{"formula": "dissociation step *CCHCHCCHCC → *CCHCHC + *CHCC on the (110) facet of Mo", "xc": "rev-vdW-DF2", "remark": "not checked against measurements", "ΔrE for separately adsorbed species [eV]": -0.13}
{"formula": "the gas-phase dissociation c-C3F6 → C3F5 (SMILES F[C]1C(F)(F)C1(F)F) + F", "case": "parent molecule: hexafluorocyclopropane", "xc": "CCSD(T)//ωB97X-D3(BJ)", "remark": "not checked against measurements", "D_0 [eV]": 5.00}
{"formula": "monoclinic zirconia", "case": "silicon-on-zirconium substitution next to an oxygen monovacancy, most favourable atomic arrangement for each defect charge", "xc": "HSE", "remark": "the supercell may bias an open shell's anisotropy; not checked against measurements", "slope of defect formation energy vs. (001) biaxial tensile strain, charge state -1, Fermi level at VBM [meV/%]": -57, "strain sensitivity of the charged-state formation energy at the VBM, q = -1, uniaxial tensile stress along [100], signed per unit tensile strain [meV/%]": -79}
{"formula": "TiN (titanium nitride)", "sg": "Fm3̄m", "case": "vacancy-assisted zinc migration, on the N sublattice, in a pair with one N vacancy", "xc": "optB86b-vdW on r²SCAN geometries", "remark": "not checked against measurements; activation energies built on it missed their lab check", "migration barrier in all three dimensions [eV]": 2.77, "peak energy of the highest impurity–vacancy exchange step, measured from the most strongly bound impurity–vacancy pair [eV]": 2.13}
{"formula": "dissociation of adsorbed CHNH into adsorbed CNH and H on Ni(111)", "xc": "rev-vdW-DF2", "r(C···H) of the scissile bond in the transition structure [Å]": 1.35, "rigid-slab imaginary frequency at the first-order saddle point, given as a positive number [1/cm]": 69, "net Bader charge of the adsorbate at the transition state [e]": -0.33, "change in forward activation energy on including zero-point energy [eV]": -0.16}
{"formula": "one Pb atom on free-standing graphene with a six-atom hole (one ring) whose 6 rim atoms are replaced by N", "case": "where it lands", "xc": "r²SCAN+rVV10", "remark": "this method missed its lab check", "atom-to-midplane distance of the sheet [Å]": 0.00}
{"formula": "W", "sg": "Im-3m", "case": "dissolved Cu", "xc": "r²SCAN", "remark": "this method missed its lab check on differences between solutes", "equilibrium activation enthalpy of vacancy-assisted diffusion, with its most stable site as the zero of energy [eV]": 5.30}
{"formula": "substrate-free Hf₀.₅Zr₀.₅O₂ film 5 cation layers thick, cut parallel to the (001) plane of the antipolar Pbca crystal", "case": "pristine surface, alternating planes of hafnium and zirconium, indexed using lattice parameters 10.0, 5.2 and 5.1 Å", "xc": "r²SCAN+rVV10", "remark": "not checked against measurements", "cation Bader charge averaged over cation layer 1 on both sides (layer 1 = outermost) [e]": 2.58, "cation Bader charge averaged over cation layer 2 on both sides (layer 1 = outermost) [e]": 2.67, "cation Bader charge averaged over cation layer 3 on both sides (layer 1 = outermost) [e]": 2.67}
{"formula": "cyclo-C(CH₃)N(CH₃)SiN(CH₃) adsorbed on Ru(101̄1)", "xc": "optB88-vdW//rev-vdW-DF2", "remark": "the same calculation in rev-vdW-DF2 missed its lab check", "formation energy referenced to gas-phase CH₄, NH₃, SiH₄ and H₂ [eV]": 1.14}
{"formula": "wz-AlN with a cation-site Yb concentration of 33.3%", "case": "cell and ions relaxed to zero stress, one Al₃₂Yb₁₆N₄₈ SQS cell, single ferroelectric domain", "xc": "r²SCAN+rVV10", "remark": "not checked against measurements", "e33 piezoelectric coefficient [C/m²]": 2.19, "e31 piezoelectric coefficient [C/m²]": -0.77, "e15 piezoelectric coefficient [C/m²]": -0.34, "effective piezoelectric stress coefficient e31,f of a clamped film [C/m²]": -1.99}
{"formula": "2×1-reconstructed Si(001) with all other surface sites terminated by H", "case": "reaction SnH2* → Sn* + H2(g) (elimination from an adsorbed fragment; the group's H leaves with one of its own H atoms) bridging neighbouring atoms of two dimers in one row (Si and Si), cell area 2.36 nm²", "xc": "HSE06-D3(BJ)//r²SCAN+rVV10", "remark": "not checked against measurements", "E(separated products) − E(initial state) [eV]": 0.24, "reaction energy (to the adsorbed products, before desorption) [eV]": 0.50}
{"formula": "gaseous Bi(OH)⁺", "case": "doublet, cation of: hydroxobismuth", "xc": "ωB97X-D3(BJ)", "internuclear separation R(Bi–O) [Å]": 1.972}
{"formula": "molecule of O₂ occupying an interstice in an amorphous oxide of In and Zn in the atomic ratio 5:1", "case": "void-adjacent site where it sits as triplet O₂ in charge state 0, neither O bonded to a metal", "xc": "HSE", "remark": "a learned potential made the glass; not checked against measurements, and a related check on crystals missed; one site in one model", "transition level ε(−/0) measured down from the CBM [eV]": 0.03}
{"formula": "interstitial H in amorphous In-Zn-O with an In/Zn atomic ratio of 1/2", "case": "mean across samples", "xc": "r²SCAN + transition-state theory", "remark": "a learned potential made the glass; the activation energy is too high, to judge by measurements", "common logarithm of the defect's effective diffusion coefficient in cm² s⁻¹, 100 °C, EF = EC, trapping at charge -1 included": -17.8, "common logarithm of the defect's effective diffusion coefficient in cm² s⁻¹, 200 °C, EF = EC, trapping at charge -1 included": -14.3, "common logarithm of the defect's effective diffusion coefficient in cm² s⁻¹, 300 °C, EF = EC, trapping at charge -1 included": -11.9, "common logarithm of the defect's effective diffusion coefficient in cm² s⁻¹, 400 °C, EF = EC, trapping at charge -1 included": -10.3}
{"formula": "gas-phase conversion of MoCl₄ to Mo(NH₂NH)Cl₃ via protonolysis by N₂H₄ with release of HCl", "xc": "CCSD(T)//ωB97X-D3(BJ)", "remark": "the same calculation in ωB97M-V missed its lab check on activation energies; the saddle lies below the separated products; its basis overbinds saddles with such heavy atoms, so the barrier is probably too low", "activation enthalpy ΔH‡ at 298 K for the triplet pathway from isolated reactants [kJ mol⁻¹]": -32.2}
{"formula": "an O vacancy with added 2 H near the interface of amorphous Al2O3 on bixbyite In2O3(001)", "case": "5.2 Å into the amorphous Al2O3 from interface 1", "xc": "HSE", "remark": "one site in one model; the passivant doesn't stay bonded at the defect; includes a wider rearrangement of the stack; this method missed its lab check", "E(+4/+2) − EV in bixbyite In₂O₃ [eV]": 2.44}
{"formula": "Q³ α-cristobalite SiO₂(101) surface (4.9 SiOH nm⁻²)", "case": "band of the antisymmetric C-H stretch of CH3 bonded to N (the higher in wavenumber of 2 such; 3 modes per cell) at the reacting site after the step O-H* + HfCp(NMe2)3 → O-Hf(C5H5)(NMe2)2* + HNMe2, 1.6 nm² surface cell", "xc": "rev-vdW-DF2", "remark": "the product may have lower forms", "average bond length for the stretching mode [Å]": 1.101}
{"formula": "gas-phase dissociation IrH(chd)⁺ → IrH⁺ + chd", "case": "chd: 1,3-cyclohexadiene", "xc": "ωB97M-V//ωB97X-D3(BJ)", "remark": "not checked against measurements", "fragmentation energy at 0 K [eV]": 4.13}
{"formula": "Ge (germanium)", "sg": "Fd3̄m", "case": "intrinsic SF on (111), 10×10²⁰ e⁻/cm³ in the conduction band", "xc": "HSE06 on r²SCAN geometries", "remark": "not checked against measurements", "fault energy per unit area [mJ/m²]": 55.1}
{"formula": "amorphous Si₃N₄, surface groups: 4.3 NH₂/nm² + 4.3 NH/nm²", "case": "reaction N-H* + TiI4 → N-TiI3* + HI, surface cell area 1.16 nm²", "xc": "HSE06-D3(BJ)//r²SCAN+rVV10", "remark": "not checked against measurements; its edge-sharing tetrahedra may be unusually reactive; one patch of a glass that a learned potential made; other bonds change too; the adsorbed by-product has given its proton to another atom; the slab has a lower form", "energy change of reaction from isolated reactants to adsorbed products [eV]": -2.11, "byproduct desorption energy, E_des [eV]": 1.16}
{"formula": "AlP (aluminum phosphide)", "sg": "F4̄3m", "case": "perfect dislocation of 60° character, Burgers vector 1/2⟨110⟩, line along ⟨110⟩, glide plane (111), core structure: shuffle set, with a fivefold column, dipole array with cores 18 Å apart", "xc": "HSE06 on r²SCAN geometries", "remark": "the same calculation in r2SCAN missed its lab check; depends a little on where the elastic correction puts the line", "relative core energy ΔE_core (vs the r2SCAN ground-state core, mean of Al and P cores) [eV/Å]": 0.136}
{"formula": "fluorine incorporated in place of oxygen in an amorphous oxide of In, Ga and Zn in the atomic ratio 1:3:2", "case": "oxygen position formerly bound to gallium (1.87 Å) and indium (2.07, 2.07 Å), electron chemical potential at the CBM, atomic references ½F₂ and ½O₂", "xc": "HSE", "remark": "a learned potential made the glass; not checked against measurements; one site in one model", "defect formation energy, q = +1 [eV]": -0.53}
{"formula": "Si₂N₂O (disilicon dinitride oxide)", "sg": "Cmc2₁", "case": "nitrogen–silicon divacancy, most favourable atomic arrangement for each defect charge", "xc": "HSE", "remark": "not checked against measurements", "defect relaxation volume in charge state +1 at EF = E_VBM [Å3]": -16.6, "relaxation volume for q = +1, EF at the CBM [Å3]": -7.4}
{"formula": "low-density a-InGaZnO₄ (ρ = 4.75 g/cm³)", "case": "Zn atom (bonded to 3 O; to 4 O without the defect; 2.45 Å from the defect) at an O vacancy holding two H (charge +2; as one H on metal and a hydroxyl; the missing O was bonded to 1 Ga and 2 Zn; nearest metals Ga at 1.8 Å, Zn at 2.5 Å, Zn at 2.8 Å, In at 3.1 Å and Ga at 3.7 Å)", "xc": "HSE06 on r²SCAN geometries", "remark": "such values missed their lab check; a learned potential made the glass", "⁶⁷Zn quadrupolar coupling constant C_Q [MHz]": 52.6}
{"formula": "titanium atom replacing selenium in a free-standing 1T-PtSe₂ monolayer", "xc": "dielectric-dependent range-separated hybrid r²SCAN", "q at EF = E_VBM + Eg/2 [e]": 0.00, "most positive stable charge state [e]": 1, "lowest stable charge state [e]": -1}
{"formula": "amorphous gallium-zinc oxide (1:2 Ga:Zn)", "case": "O atom (neighbours Ga at 1.87 Å (which has 4 O), Ga at 1.95 Å (6 O), Zn at 2.06 Å (4 O), Zn at 2.08 Å (4 O); 3.28 Å from the defect) at an O vacancy (charge +1; the missing O was bonded to 2 Ga and 1 Zn; nearest metals Zn at 1.8 Å, Ga at 1.9 Å, Ga at 2.3 Å, Zn at 2.8 Å and Ga at 3.4 Å)", "xc": "r²SCAN", "remark": "not checked against measurements; a learned potential made the glass; it may ionize in a larger cell; this form is never the stable one in HSE06", "A_iso(¹⁷O) [MHz]": -38.6, "smallest-magnitude ¹⁷O A-tensor principal component [MHz]": -32.0, "¹⁷O hyperfine tensor eigenvalue of second-largest magnitude [MHz]": -32.2, "largest-magnitude ¹⁷O A-tensor principal component [MHz]": -51.6}
{"formula": "2H-molybdenum ditelluride", "case": "arsenic-on-tellurium substitution", "xc": "HSE", "remark": "a further charge may be stable; not checked against measurements", "highest stable charge state [e]": 0.00, "minimum stable charge state [e]": -1}
{"formula": "trigonal Te", "sg": "P3121", "case": "interstitial Na, in the growth that favours it most, with chemical potentials relative to the elements of -1.86 eV for Na", "xc": "r²SCAN+rVV10 with HSE06 band edges + a hydrogenic model with r²SCAN's band mass", "remark": "an unsure finite-size correction; a lower state may be missing; not checked against measurements", "formation energy (charge 0, Fermi level at VBM) [eV]": 1.44}
{"formula": "isolated sodium atom on a free-standing hexagonal BN monolayer with a divacancy", "xc": "HSE06+rVV10 on r²SCAN+rVV10 geometries", "remark": "the same calculation in r2SCAN+rVV10 missed its lab check", "E_sheet + E_free atom − E_sheet+atom at the most stable site [eV]": 3.65, "energy of the transition state for crossing the sheet, with the free atom as zero [eV]": -1.47, "most favorable site energy, adatom on the perfect sheet as reference [eV]": -3.52, "transition-state energy for passing through the sheet, relative to an adatom on the pristine sheet [eV]": -1.33}
{"formula": "gaseous WO2Br2", "case": "name: dibromodioxotungsten", "xc": "ωB97X-D3(BJ)", "ZPE [eV]": 0.232, "lowest harmonic vibrational wavenumber [1/cm]": 78, "maximum harmonic vibrational wavenumber [1/cm]": 1090}
{"formula": "CoNb₄P", "sg": "P4/mcc", "case": "r²SCAN geometry", "xc": "LAK + Boltzmann transport with a constant relaxation time", "remark": "the same calculation in r2SCAN missed its lab check on Hall coefficients for a constant mean free path; the mean Hall coefficient's sign depends on the scattering that is assumed", "ordinary low-field Hall coefficient RH for B ∥ a at 295 K (negative for electrons) [×10⁻¹⁰ m³/C]": -13.2, "normal Hall coefficient at 295 K in a weak magnetic field parallel to c (negative for n-type conduction) [×10⁻¹⁰ m³/C]": -4.53, "low-field ordinary Hall constant at 295 K, averaged over field directions (positive if hole-like) [×10⁻¹⁰ m³/C]": -10.3}
{"formula": "OH-terminated amorphous TiO₂ (4.1 OH nm⁻²)", "case": "reaction O-H* + Ru(EtCp)2 → O-Ru(EtCp)* + EtCpH (Ru(EtCp)2 = bis(ethylcyclopentadienyl)ruthenium) at a full inhibitor layer of 3-hexyne (bound by hexyne + H* → C6H11*; 2.7 per nm²), surface cell area 1.46 nm²", "xc": "HSE06-D3(BJ)//r²SCAN+rVV10", "remark": "not checked against measurements; one patch of a glass that a learned potential made", "energy change of reaction from isolated reactants to adsorbed products [eV]": 2.54}